First-principles data

| formula | symmetry | functional | result |
|---|---|---|---|
| MnCoSi2 | P21 | r²SCAN | C11 353 GPa; C12 127 GPa; C13 134 GPa; C22 395 GPa; C23 125 GPa; C33 344 GPa |
| CsAlMo2O8 | P-3m1 | r²SCAN | C11 127 GPa; C12 51.9 GPa; C13 15.6 GPa; C33 25.3 GPa; C44 22.2 GPa; C14 -1.3 GPa |
| Cu₂Zr₂Si₃ | Cmcm | r²SCAN | Vzz at the Cu nucleus -1.87 ×10²¹ V/m²; (Vxx − Vyy)/Vzz at the Cu site 0.42; size of the Cu NMR quadrupolar coupling CQ 9.95 MHz; highest Cu NQR frequency 5.12 MHz |
| BiCdSrI | R3̄m | r2SCAN+rVV10 | Vzz at the Sr nucleus 0.79 ×10²¹ V/m²; (Vxx − Vyy)/Vzz at the Sr site 0.00; size of the Sr NMR quadrupolar coupling CQ 5.84 MHz; highest Sr NQR frequency 0.973 MHz; Vzz at the Cd nucleus 0.035 ×10²¹ V/m²; (Vxx − Vyy)/Vzz at the Cd site 0.00 |
| Mo₄ThCs₄O₁₆ | P2/c | r²SCAN | electron occupation of the 4d subshell per molybdenum atom 3.4; occupied Mo 4d band center relative to the valence band maximum -3.30 eV; electron occupation of the 2p subshell per oxygen atom 4.8; occupied O 2p band center relative to the valence band maximum -1.66 eV |
| BiMgCa₂Sb | Cmc2₁ | r2SCAN+rVV10 | shear elastic modulus 24.5 GPa; Young's modulus 60.1 GPa; negative ratio of transverse to axial strain 0.23; density ρ 4.81 g/cm³; modulus of hydrostatic compression 33.7 GPa; A^U 0.81 |
| CePtCd | P-62m | r²SCAN | Ce-projected spin moment magnitude from a calculation with spin-orbit coupling 0.95 Bohr magnetons; total spin mag. moment incl. SO coupling 1.10 μB per formula unit |
| NpU₃Rb₂O₁₂ | C2/m | r2SCAN+U | minimum neptunium–oxygen bond distance d_min 1.94 Å; minimum uranium–oxygen bond distance d_min 1.98 Å; minimum rubidium–oxygen bond distance d_min 3.08 Å |